When TlSbTeSe (#160) is calculated with HSE06, the calculated minimum direct band gap is 0.30 eV.